First-principles data

low-density amorphous InGaZnO<sub>4</sub> (4.75 g/cm³), O atom (bonded to 1 In and 2 Ga; 3.30 Å from the defect) at an O vacancy holding one H (charge +1; as H on metal; the missing O was bonded to 2 In and 1 Ga; nearest metals Ga at 1.8 Å, In at 2.3 Å, In at 2.7 Å, Zn at 3.2 Å and In at 3.5 Å) by LAK on r2SCAN geometries (remark: such values missed their lab check; a learned potential made the glass) => ¹⁷O quadrupole coupling constant (C_Q) 4.62 MHz